Simulation summary

Pd1 Rh1 Se3 in No. 148, (10$\bar{1}$0)-oriented surface, film thickness 5.5 Å | r²SCAN | density of states within about 0.2 eV of the Fermi level: 0.562 states/eV per atom